First-principles data

- GeMo3C3Sn [P3m1], at 10 GPa: GGA-PBE density of states within about 0.2 eV of the Fermi energy 0.535 states/eV per atom
- cubic SrTiO3 [Pm-3m]: GGA-PBE compression modulus 170 GPa; vs experiment: bulk modulus 176 GPa (tausonite, powder, isothermal, static compression)